RPBE run on a 3-atom Pd cluster on bare TiN(111), ending in Ti, lowest form found, unreacted with the surface (remark: the same calculation in r2SCAN+rVV10 missed its lab check; the slab's magnetism may be an artefact; this method wrongly makes the bulk metal magnetic) finished: formation energy per metal atom (reference: bulk metal) = -0.97 eV
r²SCAN+rVV10 run on a 4-atom Ni cluster on a free monolayer of MoS2, with one top S in 16 missing, lowest form found, unreacted with the surface (remark: this method missed its lab check) finished: formation energy per metal atom (reference: bulk metal) = 1.15 eV, energy released per atom on forming the adsorbed cluster from free gas-phase atoms (positive if exothermic) = 3.70 eV
r²SCAN+rVV10 run on Al_5 on clean β-Si3N4(0001), lowest form found, unreacted with the surface (remark: this method missed its lab check; the surface is metastable, as it has a lower form) finished: formation energy per metal atom (reference: bulk metal) = -0.76 eV, energy released per atom on forming the adsorbed cluster from free gas-phase atoms (positive if exothermic) = 4.50 eV, binding energy relative to separate adsorbed clusters of 3 and 2 atoms (positive if bound) = -0.45 eV
r²SCAN+rVV10 run on cluster of 3 Ti atoms on Si(111) with each top Si atom bonded to one CH3, lowest form found, unreacted with the surface (remark: this method missed its lab check; rests on an intact structure that is metastable against reacting with the surface) finished: formation energy per metal atom (reference: bulk metal) = 3.28 eV, energy released per atom on forming the adsorbed cluster from free gas-phase atoms (positive if exothermic) = 1.60 eV
r²SCAN+rVV10 run on Co_6 cluster adsorbed on Mo(110), lowest form found, unreacted with the surface (remark: this method missed its lab check; its magnetic state differs between methods; the reference is hcp Co, though this method puts fcc lower) finished: formation energy per metal atom (reference: bulk metal) = 0.31 eV
r²SCAN+rVV10 run on supported Co_5 cluster on 1L HfS2 (1T polytype), lowest form found, unreacted with the surface (remark: this method missed its lab check; rests on an intact structure that is metastable against reacting with the surface; the flat form isn't level; the reference is hcp Co, though this method puts fcc lower) finished: formation energy per metal atom (reference: bulk metal) = 1.53 eV
PBEsol run on a 5-atom Rh cluster on α-cristobalite SiO2(101) with 4.9 F per nm², lowest form found, unreacted with the surface (remark: the same calculation in r2SCAN+rVV10 missed its lab check; rests on an intact structure that is metastable against reacting with the surface) finished: formation energy per metal atom (reference: bulk metal) = 3.00 eV, energy released per atom on forming the adsorbed cluster from free gas-phase atoms (positive if exothermic) = 3.67 eV, binding energy relative to separate adsorbed clusters of 3 and 2 atoms (positive if bound) = 5.62 eV
r²SCAN+rVV10 run on Ta_3/ML-WSe2 (ML = monolayer), lowest form found, unreacted with the surface (remark: this method missed its lab check) finished: formation energy per metal atom (reference: bulk metal) = 4.07 eV, energy released per atom on forming the adsorbed cluster from free gas-phase atoms (positive if exothermic) = 4.24 eV
PBEsol run on 4-atom Cu cluster on the bare, p(2×2)-reconstructed Ge(100) surface with buckled dimers, lowest form found, unreacted with the surface (remark: the same calculation in r2SCAN+rVV10 missed its lab check; may include a change of the surface itself; an atom lies within the surface) finished: formation energy per metal atom (reference: bulk metal) = 0.73 eV, energy released per atom on forming the adsorbed cluster from free gas-phase atoms (positive if exothermic) = 3.34 eV, binding energy relative to separate adsorbed clusters of 2 and 2 atoms (positive if bound) = -0.78 eV
PBEsol run on Ru_3 cluster on hydroxylated α-Al2O3(0001) with 15.3 bridging OH groups per nm², lowest form found, unreacted with the surface (remark: the same calculation in r2SCAN+rVV10 missed its lab check) finished: formation energy per metal atom (reference: bulk metal) = 4.31 eV, energy released per atom on forming the adsorbed cluster from free gas-phase atoms (positive if exothermic) = 3.46 eV
rev-vdW-DF2 run on Cu_5 cluster on the clean InP(110) surface, lowest form found, unreacted with the surface (remark: the same calculation in r2SCAN+rVV10 missed its lab check; may include a change of the surface itself; an atom lies within the surface; rests on an intact structure that is metastable against reacting with the surface) finished: formation energy per metal atom (reference: bulk metal) = 0.75 eV, energy released per atom on forming the adsorbed cluster from free gas-phase atoms (positive if exothermic) = 2.84 eV, binding energy relative to separate adsorbed clusters of 3 and 2 atoms (positive if bound) = 0.26 eV
PBEsol run on Ir_3 cluster on the clean IrO2(110) surface, lowest form found, unreacted with the surface (remark: the same calculation in r2SCAN+rVV10 missed its lab check; the thin slab distorts) finished: formation energy per metal atom (reference: bulk metal) = 2.24 eV, energy released per atom on forming the adsorbed cluster from free gas-phase atoms (positive if exothermic) = 6.13 eV
r²SCAN+rVV10 run on a 3-atom Pt cluster on bare monoclinic HfO2(-111), lowest form found, unreacted with the surface (remark: this method missed its lab check) finished: formation energy per metal atom (reference: bulk metal) = 1.88 eV, energy released per atom on forming the adsorbed cluster from free gas-phase atoms (positive if exothermic) = 4.23 eV
r²SCAN+rVV10 run on Co4 cluster adsorbed on the bare WC(0001) surface with W termination, lowest form found, unreacted with the surface (remark: this method missed its lab check; the reference is hcp Co, though this method puts fcc lower) finished: formation energy per metal atom (reference: bulk metal) = 0.37 eV
r²SCAN+rVV10 run on Ir_5/ML-MoSe2 (ML = monolayer), lowest form found, unreacted with the surface (remark: this method missed its lab check) finished: formation energy per metal atom (reference: bulk metal) = 3.04 eV, energy released per atom on forming the adsorbed cluster from free gas-phase atoms (positive if exothermic) = 4.54 eV
r²SCAN+rVV10 run on 3-atom Rh cluster on bare Si0.5Ge0.5(100), with buckled dimers (p(2×2)), lowest form found, including any reaction with the surface (remark: this method missed its lab check; may include a change of the surface itself; an atom lies within the surface; it reacts with the surface, and a lower structure may well be missing) finished: formation energy per metal atom (reference: bulk metal) = -0.19 eV, energy released per atom on forming the adsorbed cluster from free gas-phase atoms (positive if exothermic) = 5.98 eV